crystal & space group & case & method & remark & result \\
\hline
Hf2MnIr & Fm-3m, no. 225 & Ir-site Co, 1 in 8 & r²SCAN & - & density of electronic states g(E) within roughly 0.4 eV on either side of the Fermi level 0.258 states/eV per atom; degree of spin polarisation around E_F 21.86 %; total magnetic moment per cell 1.248 Bohr magnetons; maximum local spin moment 1.402 Bohr magnetons \\
cubic inverse perovskite Ba3SnN & - & Sn-site Bi, 1 in 8 & HSE06 & - & density of electronic states g(E) within roughly 0.4 eV on either side of the Fermi level 0.984 states/eV per atom \\
Zr5CoPb3 & P63/mcm, no. 193 & Co-site Al, 1 in 4 & r2SCAN+rVV10 & - & density of electronic states g(E) within roughly 0.4 eV on either side of the Fermi level 0.773 states/eV per atom \\
Sr2AgGa & P21/m, no. 11 & Sr-site Ba (next to 4 Ag and 3 Ga), 1 in 16 & PBEsol & - & density of electronic states g(E) within roughly 0.4 eV on either side of the Fermi level 0.748 states/eV per atom \\
Sc6Si2Te3Se & P-1, no. 2 & neutral Sc-on-Si antisite, 36-atom cell & r²SCAN & - & density of electronic states g(E) within roughly 0.4 eV on either side of the Fermi level 0.503 states/eV per atom \\
Sc6Ru5Fe & C2/m, no. 12 & Ru-site Ni (site 1 of 3), 1 in 10 & r²SCAN & - & density of electronic states g(E) within roughly 0.4 eV on either side of the Fermi level 0.582 states/eV per atom; degree of spin polarisation around E_F -16.39 %; maximum local spin moment 2.800 Bohr magnetons \\
Mg2RuPt9 & P4/mmm, no. 123 & Ru-site Pd, 1 in 4 & r²SCAN & - & density of electronic states g(E) within roughly 0.4 eV on either side of the Fermi level 0.905 states/eV per atom \\
Y4SiSeS2 & P2/m, no. 10 & neutral S vacancy defect (site 2 of 2), 32-atom cell & r²SCAN & - & density of electronic states g(E) within roughly 0.4 eV on either side of the Fermi level 0.337 states/eV per atom \\
BaMg4Ge3 & P4/mmm, no. 123 & neutral Ge vacancy defect (5-fold site), 32-atom cell & r²SCAN & - & density of electronic states g(E) within roughly 0.4 eV on either side of the Fermi level 0.139 states/eV per atom \\
Sr2MgAu3Ga4 & P-4m2, no. 115 & - & r²SCAN & - & density of electronic states g(E) within roughly 0.4 eV on either side of the Fermi level 0.456 states/eV per atom \\
Hf3Ge2 & P4/mbm, no. 127 & Hf-site Sn (4-fold site), 1 in 18 & PBEsol & - & density of electronic states g(E) within roughly 0.4 eV on either side of the Fermi level 0.545 states/eV per atom \\
Ni9Sn2Sb & I4/mmm, no. 139 & neutral Sn vacancy defect, 48-atom cell & mBEEF & - & density of electronic states g(E) within roughly 0.4 eV on either side of the Fermi level 1.023 states/eV per atom \\
Cr2CoB2 & P4/mbm, no. 127 & - & optB88-vdW & - & density of electronic states g(E) within roughly 0.4 eV on either side of the Fermi level 1.008 states/eV per atom; degree of spin polarisation around E_F -17.52 %; maximum local spin moment 0.451 Bohr magnetons \\
PtCu3 & Pm-3m, no. 221 & Cu-site Fe, 1 in 24 & HSE06 & - & density of electronic states g(E) within roughly 0.4 eV on either side of the Fermi level 0.229 states/eV per atom; degree of spin polarisation around E_F -12.53 %; total magnetic moment per cell 4.437 Bohr magnetons; maximum local spin moment 3.793 Bohr magnetons \\
MgTi2Pt2 & P4/mbm, no. 127 & neutral Mg-on-Ti antisite, 30-atom cell & HISS & - & density of electronic states g(E) within roughly 0.4 eV on either side of the Fermi level 0.429 states/eV per atom \\
TaNbAs2Se2 & C2/c & - & LDA & - & density of electronic states g(E) within roughly 0.4 eV on either side of the Fermi level 0.601 states/eV per atom \\
CsCl-type FeSi & - & Si-site Zn, 1 in 16 & HSE03 & doubtful: the average over energy may be far from the value at the Fermi level itself, and can even change the other way & density of electronic states g(E) within roughly 0.4 eV on either side of the Fermi level 0.107 states/eV per atom \\
LaPdAl11 & P-1, no. 2 & - & r2SCAN+rVV10 & - & density of electronic states g(E) within roughly 0.4 eV on either side of the Fermi level 0.404 states/eV per atom \\
Cd6S5Se & Pmmm, no. 47 & S-site I (site 3 of 3), 1 in 20 & PBEsol & - & density of electronic states g(E) within roughly 0.4 eV on either side of the Fermi level 0.052 states/eV per atom \\
PdAu2Sn2 & C2/c, no. 15 & - & r²SCAN & - & density of electronic states g(E) within roughly 0.4 eV on either side of the Fermi level 0.339 states/eV per atom \\
YNi3Si3 & I4/mmm, no. 139 & Ni-site Cu (5-fold site), 1 in 12 & HSE03 & - & density of electronic states g(E) within roughly 0.4 eV on either side of the Fermi level 0.299 states/eV per atom \\
Ta4VMoC4 & P-1, no. 2 & Ta-site Zr (site 2 of 2), 1 in 12 & r²SCAN & - & density of electronic states g(E) within roughly 0.4 eV on either side of the Fermi level 0.522 states/eV per atom \\
ZrPt2S2Se4 & P3m1, no. 156 & S-site As (next to 3 Pt), 25% As & LDA & - & density of electronic states g(E) within roughly 0.4 eV on either side of the Fermi level 0.263 states/eV per atom \\
Y3Ag3Al8 & C2/m, no. 12 & Al-site Si (5-fold site), 1 in 16 & r²SCAN & - & density of electronic states g(E) within roughly 0.4 eV on either side of the Fermi level 0.356 states/eV per atom \\
D022 TiAl3 & - & Ti-site Sb, 11.1% Sb & r²SCAN & - & density of electronic states g(E) within roughly 0.4 eV on either side of the Fermi level 0.382 states/eV per atom \\
Fe2Co3Pt & P4/mmm, no. 123 & neutral Co vacancy defect (14-fold site), 24-atom cell & r²SCAN & - & density of electronic states g(E) within roughly 0.4 eV on either side of the Fermi level 0.527 states/eV per atom; degree of spin polarisation around E_F -53.25 %; total magnetic moment per cell 45.45 Bohr magnetons; maximum local spin moment 3.062 Bohr magnetons \\
FeNi7 & I4/mmm & - & PBEsol & - & density of electronic states g(E) within roughly 0.4 eV on either side of the Fermi level 1.160 states/eV per atom; maximum local spin moment 2.804 Bohr magnetons \\
TaTiNbMo5 & Fmm2 & - & HSE06 & - & density of electronic states g(E) within roughly 0.4 eV on either side of the Fermi level 0.619 states/eV per atom; alloy formation enthalpy from the I4/mmm parent compounds TaNb2Mo5 and TaTi2Mo5 -11.40 meV atom⁻¹ \\
Ca3Zn8In3 & C2/m, no. 12 & neutral In vacancy defect (12-fold site), 28-atom cell & HSE06 & - & density of electronic states g(E) within roughly 0.4 eV on either side of the Fermi level 0.370 states/eV per atom \\
MgRh2Ni & I-4m2, no. 119 & neutral Rh vacancy defect (site 2 of 2), 32-atom cell & r²SCAN & doubtful: the average over energy may be far from the value at the Fermi level itself, and can even change the other way & density of electronic states g(E) within roughly 0.4 eV on either side of the Fermi level 1.021 states/eV per atom \\
YGa4Al & Pmma, no. 51 & neutral interstitial Al, 48-atom cell & OFR2 & - & density of electronic states g(E) within roughly 0.4 eV on either side of the Fermi level 0.354 states/eV per atom \\
TiTa2Ru6Al3 & P-3m1, no. 164 & Ta-site W, 12.5% W & HSE06 & - & density of electronic states g(E) within roughly 0.4 eV on either side of the Fermi level 0.313 states/eV per atom \\